First-principles data

Compound & Space group & Case & Method & Remark & Result \\
\hline
Pd3AgSn2Sb6 & R-3 & - & GGA-PBEsol & - & mean density of states in a window of roughly ±0.4 eV centred on EF 0.489 states/eV per atom \\
C12H12S4 & P21/c & under 2 GPa & TASK & - & hole effective mass mh* harmonically averaged over directions 0.743 m₀ \\
Co2RhNi2Al5 & P4mm & - & mBEEF & doubtful & mean density of states in a window of roughly ±0.2 eV centred on EF 0.312 states/eV per atom; spin polarization around the Fermi energy 15.49 %; maximum local spin moment 0.832 Bohr magnetons \\
Sr2HfSe4 & I4/mmm & - & PET-MAD-S 1.6 (machine-learned potential) & - & bulk elastic modulus 53 GPa \\
ZnZrPd2 & P63/mmc & on the lattice of MgZrPd2 & r²SCAN+SOC & - & mean density of states in a window of roughly ±0.2 eV centred on EF 0.562 states/eV per atom \\
BeRuSi & I4mm & - & HSE & - & enthalpy of formation -0.75 eV atom⁻¹ \\
CaMg2CdTe3Se & Cmcm & - & HSE & - & energy relative to the ordered Immm structure 1.182 meV per atom \\
PbMgSe2 & Pmc21 & - & GGA-PBEsol & - & CBM effective mass 0.50 m₀ \\
Zr3VGa2C2 & P-3m1 & - & PET-OMat-S (machine-learned potential) & - & VRH shear modulus G 81.11 GPa; VRH-averaged elastic modulus E 199.7 GPa; C11 232.2 GPa; C12 73.72 GPa; C13 71.24 GPa; C33 218.0 GPa \\
Sr3Sc2TiO9 & P-3m1 & - & r²SCAN & - & theoretical density 4.555 g/cm^3; average nearest-neighbor distance ⟨dNN⟩ 2.157 Å; unit cell dimension a 5.715 Å; length of lattice vector c 7.018 Å; average nearest-neighbor distance at the 6-coordinate Ti site 1.943 Å \\
Sn3Pb3S2Te4 & Pm & [100] axis strained uniaxially by -1% & LDA & doubtful: the gap is so narrow that the bands may be crossed or inverted & computed band gap 0.06 eV \\
In4SiO8 & C2/m & fixed Y4SiO8 cell & mBJ & - & computed band gap 2.70 eV \\
KAgHgS2 & C2/m & -3% biaxial strain in the (010) plane & HSE & - & volume per atom 26.8 Å³ per atom \\
C8H7ClO2Ru & P-1 & - & HSE06+D3 & - & computed band gap 4.08 eV \\
ZrTe2O6 & P-3m1 & - & evGW@r²SCAN & - & computed lowest direct band-gap energy E_dir 6.093 eV \\
RuCrAs2 & Pmc21 & - & SevenNet-0 (machine-learned potential) & - & lowest zone-centre optic mode frequency (negative when imaginary) 77.25 cm-1 \\
Mg4In3Sn & P4/mmm & - & r²SCAN & doubtful & mean density of states in a window of roughly ±0.2 eV centred on EF 0.388 states/eV per atom \\
Ag3In2 & P-3m1 & - & GGA-PBEsol & - & enthalpy of formation -0.02 eV atom⁻¹ \\
C12H8N2Te4 & P-1 & +2% (001) biaxial strain & LDA & - & mean density of states in a window of roughly ±0.4 eV centred on EF 0.099 states/eV per atom \\
Ca2GeAs2 & Cmc21 & - & HSE & - & computed lowest direct band-gap energy E_dir 0.913 eV \\
PbSn2CdS4 & P2/m & - & LDA & doubtful: it includes the strain energy of another functional's geometry & enthalpy of formation -0.52 eV atom⁻¹ \\
MgCrRh4Ga2 & P4/mmm & - & SevenNet-l3i5 (machine-learned potential) & - & VRH shear modulus G 36.46 GPa; VRH-averaged elastic modulus E 102.0 GPa; Voigt-Reuss-Hill Poisson ratio ν_VRH 0.398; vL (polycrystal) 4.838 km/s; polycrystalline transverse sound velocity 1.988 km/s; Debye temperature from elastic constants 277.2 K \\
Nb11Ta & Cmmm & - & r²SCAN & - & volume per atom 18.0 Å³ per atom \\
manganese carbodiimide & P63/mmc & - & SevenNet-l3i5 (machine-learned potential) & not the ground state & C44 2.87 GPa; Voigt-Reuss-Hill Poisson ratio ν_VRH 0.387 \\